Task: estimate the EAM (force field) result for Pt2AuPd5 [I4/mmm].
Answer: polycrystalline shear modulus in the Voigt-Reuss-Hill approximation 53.65 GPa, VRH Young's modulus 149.1 GPa, elastic tensor component C11 319.4 GPa, elastic tensor component C12 162.5 GPa, elastic tensor component C13 201.3 GPa and elastic tensor component C33 261.5 GPa

Q: What does MACE-MPA-0 (machine-learned potential) give for Hf2Rh2Au [P4/mbm]?
A: The formation energy per atom is -0.78 eV per atom.

Q: What does MS-PBEl give for Sc3Ru2PdIn3 [P-62m] (remark: doubtful: it includes the strain energy of another functional's geometry)?
A: The formation energy per atom is -0.51 eV per atom.

Q: What does HSE12 give for ZnCd4Se2Te3 [Cm]?
A: The calculated band gap is 1.51 eV.

Q: What does r2SCAN give for a neutral W antisite on the Ir site in IrWO5 [Amm2] (28-atom cell)?
A: The electronic density of states near the Fermi level (within about 0.4 eV) is 0.312 states/eV per atom.

Q: What does r2SCAN give for the (100) facet of lithium chloride (LiCl) [P4_2/mnm] (13.1 Å film)?
A: The ionisation energy is 7.88 eV.

Q: What does mBEEF give for a neutral Cd vacancy (site 3 of 3) in MgCd3Hg4Te8 [Pm] (32-atom cell, from the pure elements) (remark: doubtful: it includes the strain energy of another functional's geometry)?
A: The ΔEf is 2.68 eV.

Q: What does r2SCAN give for Cl incorporated on the F sublattice (3-fold site) in β-Na2ThF6 (1 in 18)?
A: The ΔE_sub is 2.30 eV.